TiRu3P2 [Pmc21], (010) surface, 13.6 Å film | vdW-DF3-opt2 | E_vac − EF: 4.27 eV
MnRhTe [F-43m], (110) slab, film 6.4 angstroms in thickness | WC | E_vac − EF: 4.19 eV
TiTaO4 [P2/c], (001) slab, film 10.0 angstroms in thickness | PBEsol (remark: doubtful) | E_vac − EF: 4.08 eV
Pd5Ag2 [C2/c], (100) slab, film 12.3 angstroms in thickness | LDA | E_vac − EF: 5.10 eV
TiTaIr2 [P4/mmm], (110) slab, film 6.1 angstroms in thickness | PBEsol | E_vac − EF: 4.58 eV
Ti6Ga2O [Fm-3m], (111) surface, 13.9 Å film | SG4 | E_vac − EF: 4.19 eV
Nb4W2Mo3 [P-3m1], (11-20) slab, film 9.0 angstroms in thickness | HSE06 | E_vac − EF: 4.61 eV
LaZr2Ir2 [I4/mmm], (100) slab, film 4.5 angstroms in thickness | HSE06 | E_vac − EF: 3.19 eV
Rh2ZnGe [P4/mmm], (110) slab, film 4.2 angstroms in thickness | BEEF-vdW | E_vac − EF: 4.91 eV
Ru3Co2Ni2 [Cm], (010) slab, film 6.4 angstroms in thickness | HSE06 (remark: doubtful: the run may have ended in a false, metastable or unconverged electronic or spin state) | E_vac − EF: 4.21 eV
La5RuTe4, (001) film, about 10 Å thick (on the ordered crystal's own axes), with Ti for the outermost Ru | r2SCAN (remark: doubtful) | E_vac − EF: 2.92 eV
α-dicobalt silicide, (110) slab, film 8.8 angstroms in thickness | PBEsol | E_vac − EF: 4.77 eV
Ba2Pt3, (110) film, about 7 Å thick, with Ag for the outermost Pt | LDA | E_vac − EF: 3.15 eV
NbW3S8 [Pm], freestanding sheet, 1 layer thick | r2SCAN | E_vac − EF: 5.92 eV
Hf2MoPd [Fm-3m], (110) surface, 4.6 Å film | r2SCAN | E_vac − EF: 4.11 eV
In2Te, (110) slab, approximately 12 Å thick | rMS-RPBEl | E_vac − EF: 4.03 eV